DFT results

| compound | symmetry | case | method | remark | result |
|---|---|---|---|---|---|
| MgZnO2 | Pmc21 | B on O's site, an ordered alloy, on the 2a site with 2 Mg + 2 Zn neighbours at a mean 1.98 Å, with the pure elements as reservoirs | r2SCAN with HSE06 band edges | an unsure finite-size correction; not checked against measurements | defect formation energy with E_F halfway between the VBM and CBM 4.75 eV; most stable charge state with the Fermi level at midgap 3 e |
| GaAlSb2 | P-4m2, tetragonal | B interstitial defect (B_{i}), an ordered alloy, with the pure elements as reservoirs | r2SCAN+rVV10 with HSE06 band edges | a lower state may be missing; the guest may have taken a host atom's site; not checked against measurements | defect formation energy with E_F halfway between the VBM and CBM 3.53 eV; most stable charge state with the Fermi level at midgap 1 e |
| InAl3As4 | P-43m, cubic | La-on-In substitution (La_{In}), an ordered alloy, with the pure elements as reservoirs | r2SCAN with HSE06 band edges | not checked against measurements | defect formation energy with E_F halfway between the VBM and CBM -0.28 eV; most stable charge state with the Fermi level at midgap 0.00 e |
| Ga7AlAs8 | F-43m, cubic | K interstitial defect (K_{i}), an ordered alloy, with the pure elements as reservoirs | HSE | a lower state may be missing; not checked against measurements | defect formation energy with E_F halfway between the VBM and CBM 2.63 eV; most stable charge state with the Fermi level at midgap 1 e; formation energy (charge +1, Fermi level at VBM) 1.89 eV |
| hawleyite (CdS) | - | Fe interstitial defect (Fe_{i}), with the pure elements as reservoirs | r2SCAN with HSE06 band edges | a lower state may be missing; not checked against measurements | defect formation energy with E_F halfway between the VBM and CBM 0.89 eV; most stable charge state with the Fermi level at midgap 2 e |
| GaAl7N8 | Cm | Ag on Ga's site, an ordered alloy, with the pure elements as reservoirs | HSE | not checked against measurements | defect formation energy with E_F halfway between the VBM and CBM 5.64 eV; most stable charge state with the Fermi level at midgap -2 e; formation energy (charge +1, Fermi level at VBM) 5.74 eV; formation energy (charge 0, Fermi level at VBM) 6.68 eV; formation energy (charge -1, Fermi level at VBM) 8.41 eV; formation energy (charge -2, Fermi level at VBM) 10.87 eV |
| anatase TiO2 | I41/amd, tetragonal | Co-on-Ti substitution (Co_{Ti}), with the pure elements as reservoirs | rev-vdW-DF2 with HSE06 band edges | not checked against measurements | defect formation energy with E_F halfway between the VBM and CBM 7.59 eV; most stable charge state with the Fermi level at midgap -1 e |
| GaAl3P4 | P-43m | interstitial F, an ordered alloy, with the pure elements as reservoirs | HSE | a lower state may be missing; not checked against measurements | defect formation energy with E_F halfway between the VBM and CBM -2.37 eV; most stable charge state with the Fermi level at midgap -1 e; formation energy (charge +1, Fermi level at VBM) -2.26 eV; formation energy (charge -1, Fermi level at VBM) -1.22 eV |
| rhombohedral LaAlO3 | R-3c | Li on La's site, with the pure elements as reservoirs | HSE | a hybrid suits this metal reservoir poorly; not checked against measurements | defect formation energy with E_F halfway between the VBM and CBM 5.18 eV; most stable charge state with the Fermi level at midgap -2 e; formation energy (charge 0, Fermi level at VBM) 9.19 eV; formation energy (charge -2, Fermi level at VBM) 10.66 eV |
| MgZnSe2 | P-4m2, tetragonal | Be-on-Mg substitution (Be_{Mg}), an ordered alloy, with the pure elements as reservoirs | HSE | not checked against measurements | defect formation energy with E_F halfway between the VBM and CBM 1.06 eV; most stable charge state with the Fermi level at midgap 0.00 e; formation energy (charge 0, Fermi level at VBM) 1.06 eV |
| Zn4SeS3 | P-43m, cubic | Ge-on-Zn substitution (Ge_{Zn}), an ordered alloy, with the pure elements as reservoirs | r2SCAN with HSE06 band edges | not checked against measurements | defect formation energy with E_F halfway between the VBM and CBM 2.60 eV; most stable charge state with the Fermi level at midgap 0.00 e |
| rhombohedral Sb2Te3 | R-3m, rhombohedral | Re-on-Sb substitution (Re_{Sb}), with the pure elements as reservoirs | HSE | an unsure finite-size correction; a lower state may be missing; a hybrid suits this metal reservoir poorly; not checked against measurements | defect formation energy with E_F halfway between the VBM and CBM 1.40 eV; most stable charge state with the Fermi level at midgap 1 e; formation energy (charge +1, Fermi level at VBM) 1.17 eV |
| InAl7N8 | Cm, monoclinic | Pt-on-In substitution (Pt_{In}), an ordered alloy, with the pure elements as reservoirs | rev-vdW-DF2 with HSE06 band edges | not checked against measurements | defect formation energy with E_F halfway between the VBM and CBM 3.87 eV; most stable charge state with the Fermi level at midgap 0.00 e |
| Ge4Se3S | P-1, triclinic | Br-on-S substitution (Br_{S}), an ordered alloy, with the pure elements as reservoirs | r2SCAN+rVV10 with HSE06 band edges | not checked against measurements | defect formation energy with E_F halfway between the VBM and CBM 0.54 eV; most stable charge state with the Fermi level at midgap 1 e |
| Ge4SeS3 | P-1, triclinic | As interstitial defect (As_{i}), an ordered alloy, with the pure elements as reservoirs | rev-vdW-DF2 with HSE06 band edges | a lower state may be missing; not checked against measurements | defect formation energy with E_F halfway between the VBM and CBM 1.40 eV; most stable charge state with the Fermi level at midgap -1 e |
| 2H-MoSe2 | - | K interstitial defect (K_{i}), with the pure elements as reservoirs | HSE | a lower state may be missing; not checked against measurements | defect formation energy with E_F halfway between the VBM and CBM 1.19 eV; most stable charge state with the Fermi level at midgap 1 e; formation energy (charge +1, Fermi level at VBM) 0.48 eV |